Calculated properties

Crystal, Symmetry, Case, Theory, Result
Ca₂Sn₃Zn, "P1, no. 1", -, r2SCAN, density of states within about 0.4 eV of the Fermi level 0.415 states/eV per atom
Cu2ZrTe3, C2/m, -, LDA, density of states within about 0.4 eV of the Fermi level 0.133 states/eV per atom
CoPtCu₁₀, "C2/m, no. 12", 6 GPa, LDA, density of states within about 0.4 eV of the Fermi level 0.589 states/eV per atom; spin polarisation near the Fermi level -40.41 %; largest spin moment on one atom 1.094 μB
ordered SnSe₀.₂₅Te₁.₇₅, "Cm, no. 8", -, rev-vdW-DF2, density of states within about 0.4 eV of the Fermi level 0.457 states/eV per atom